Calculated properties

Calculations on La$_2$CuGaAl$_6$ in P4mm, tetragonal with PET-OMat-S (machine-learned potential) yield an elastic constant C44 of 52.97 GPa, a Poisson's ratio (Hill average) of 0.253, a longitudinal speed of sound in a polycrystal of 5.336 km/s, a transverse speed of sound in a polycrystal of 3.068 km/s and an elastic Debye temperature of 371.9 K. With PET-MAD-S 1.6 (machine-learned potential), we obtain for RbNaIn$_2$Si$_2$ in P4mm, tetragonal an elastic constant C44 of 11.95 GPa, a Poisson's ratio (Hill average) of 0.266, a longitudinal speed of sound in a polycrystal of 3.202 km/s, a transverse speed of sound in a polycrystal of 1.807 km/s and an elastic Debye temperature of 195.8 K. With PET-OMat-S+D3(BJ) (machine-learned potential), we obtain for CsCuTe in P6$_3$/mmc, hexagonal an elastic constant C44 of 14.74 GPa, a Poisson's ratio (Hill average) of 0.236, a longitudinal speed of sound in a polycrystal of 3.163 km/s, a transverse speed of sound in a polycrystal of 1.859 km/s and an elastic Debye temperature of 192.2 K. Calculations on TlGa2Al3As6 in P3m1 with PBEsol yield an elastic constant C44 of 27.50 GPa, a Poisson's ratio (Hill average) of 0.278, a longitudinal speed of sound in a polycrystal of 4.656 km/s, a transverse speed of sound in a polycrystal of 2.583 km/s and an elastic Debye temperature of 297.1 K. With r2SCAN, we obtain for Ba$_3$PCl$_3$ in Pm$\bar{3}$m, cubic an elastic constant C44 of 11.64 GPa, a Poisson's ratio (Hill average) of 0.260, a longitudinal speed of sound in a polycrystal of 3.978 km/s, a transverse speed of sound in a polycrystal of 2.264 km/s and an elastic Debye temperature of 224.2 K. With MACE-MPA-0 (machine-learned potential), we obtain for Na$_3$CdH$_5$ in I4/mcm, tetragonal an elastic constant C44 of 10.00 GPa, a Poisson's ratio (Hill average) of 0.302, a longitudinal speed of sound in a polycrystal of 3.794 km/s, a transverse speed of sound in a polycrystal of 2.021 km/s and an elastic Debye temperature of 276.4 K. Calculations on MgTaSb in P4/nmm, tetragonal with PET-OMAD-S (machine-learned potential) (remark: doubtful: the cell is unstable against strain in DFT) yield an elastic constant C44 of 32.76 GPa and a Poisson's ratio (Hill average) of 0.350. With PBEsol, we obtain for InAl$_3$AsSb$_3$ in R3m, rhombohedral an elastic constant C44 of 24.37 GPa, a Poisson's ratio (Hill average) of 0.282, a Vickers hardness (empirical estimate) of 4.099 GPa, a longitudinal speed of sound in a polycrystal of 4.417 km/s, a transverse speed of sound in a polycrystal of 2.434 km/s and an elastic Debye temperature of 263.4 K. Calculations on In$_2$AlP$_2$Bi in P$\bar{3}$m1, trigonal with PET-MAD-S 1.6 (machine-learned potential) yield an elastic constant C44 of 9.79 GPa, a Poisson's ratio (Hill average) of 0.388, a longitudinal speed of sound in a polycrystal of 3.638 km/s, a transverse speed of sound in a polycrystal of 1.555 km/s and an elastic Debye temperature of 185.8 K. Calculations on YNaK2I6 in R3, #146 with PET-MAD-S 1.6 (machine-learned potential) yield an elastic constant C44 of 5.30 GPa, a Poisson's ratio (Hill average) of 0.346, a longitudinal speed of sound in a polycrystal of 2.295 km/s, a transverse speed of sound in a polycrystal of 1.115 km/s and an elastic Debye temperature of 106.1 K. With MACE-MPA-0 (machine-learned potential), we obtain for Zr$_2$Ti$_2$PbSn in I4mm, tetragonal an elastic constant C44 of 55.42 GPa and a Poisson's ratio (Hill average) of 0.301. Calculations on Cd$_2$ScZn in F$\bar{4}$3m, cubic with PBEsol yield an elastic constant C44 of 51.85 GPa, a Drude plasma energy (mean over directions) of 5.160 eV, a resistivity times mean free path, ρλ (mean over directions) of 13.65 10⁻¹⁶ Ω m², a Poisson's ratio (Hill average) of 0.326, a longitudinal speed of sound in a polycrystal of 4.035 km/s and a transverse speed of sound in a polycrystal of 2.052 km/s. With PET-OMat-S (machine-learned potential), we obtain for LiScTe$_2$ in P3m1, trigonal an elastic constant C44 of 1.70 GPa and a Poisson's ratio (Hill average) of 0.379. With PET-OMAD-S+D3(BJ) (machine-learned potential), we obtain for Cd4SSeTe2 in P-42m an elastic constant C44 of 17.41 GPa, a Poisson's ratio (Hill average) of 0.385, a longitudinal speed of sound in a polycrystal of 3.442 km/s, a transverse speed of sound in a polycrystal of 1.491 km/s and an elastic Debye temperature of 163.0 K. Calculations on ZnSb2Te in R3m with PBEsol+D3 yield an elastic constant C44 of 17.80 GPa and a Poisson's ratio (Hill average) of 0.327. Calculations on TiVC$_2$ in R3m, rhombohedral with SevenNet-0 (machine-learned potential) yield an elastic constant C44 of 103.9 GPa, a Poisson's ratio (Hill average) of 0.329, a longitudinal speed of sound in a polycrystal of 8.989 km/s, a transverse speed of sound in a polycrystal of 4.534 km/s and an elastic Debye temperature of 709.5 K. With PET-OMAD-S (machine-learned potential), we obtain for MgAg2SnS4 in I-4 an elastic constant C44 of 22.35 GPa, a Poisson's ratio (Hill average) of 0.371, a longitudinal speed of sound in a polycrystal of 4.254 km/s, a transverse speed of sound in a polycrystal of 1.929 km/s and an elastic Debye temperature of 227.0 K. Calculations on Ta$_3$Mo$_2$ in I4/mmm, tetragonal with PET-OMat-S (machine-learned potential) yield an elastic constant C44 of 40.98 GPa, a Poisson's ratio (Hill average) of 0.380, a longitudinal speed of sound in a polycrystal of 4.503 km/s, a transverse speed of sound in a polycrystal of 1.980 km/s and an elastic Debye temperature of 258.3 K. With PBEsol, we obtain for CdGa$_4$Sb$_4$S in R3m, rhombohedral an elastic constant C44 of 24.33 GPa, a Poisson's ratio (Hill average) of 0.271, a longitudinal speed of sound in a polycrystal of 4.074 km/s, a transverse speed of sound in a polycrystal of 2.284 km/s and an elastic Debye temperature of 249.8 K. With PET-OMAD-S (machine-learned potential), we obtain for Sc$_4$AlN$_5$ in I4/m, tetragonal an elastic constant C44 of 167.8 GPa, a Poisson's ratio (Hill average) of 0.198, a longitudinal speed of sound in a polycrystal of 9.851 km/s, a transverse speed of sound in a polycrystal of 6.046 km/s and an elastic Debye temperature of 903.7 K. Calculations on Zn5S4Te in R3m with Stillinger-Weber (force field) yield an elastic constant C44 of 25.12 GPa, a Poisson's ratio (Hill average) of 0.352, a longitudinal speed of sound in a polycrystal of 5.863 km/s, a transverse speed of sound in a polycrystal of 2.802 km/s and an elastic Debye temperature of 335.9 K. With PET-OMAD-S+D3(BJ) (machine-learned potential), we obtain for Cu3TaSe3Te in R3m an elastic constant C44 of 30.63 GPa, a Poisson's ratio (Hill average) of 0.257, a longitudinal speed of sound in a polycrystal of 3.272 km/s, a transverse speed of sound in a polycrystal of 1.873 km/s and an elastic Debye temperature of 224.0 K. With HSE06, we obtain for CaRuPdIn in F$\bar{4}$3m, cubic an elastic constant C44 of 57.86 GPa, a Poisson's ratio (Hill average) of 0.298, a longitudinal speed of sound in a polycrystal of 4.605 km/s, a transverse speed of sound in a polycrystal of 2.472 km/s and an elastic Debye temperature of 312.9 K. Calculations on MnGa$_2$In$_6$ in P$\bar{6}$2m, hexagonal with MACE-MPA-0 (machine-learned potential) (remark: doubtful: it relaxed to a cell whose proportions differ from the given one's by over 8%) yield an elastic constant C44 of 7.88 GPa, a Poisson's ratio (Hill average) of 0.447, a longitudinal speed of sound in a polycrystal of 2.456 km/s, a transverse speed of sound in a polycrystal of 0.762 km/s and an elastic Debye temperature of 90.59 K.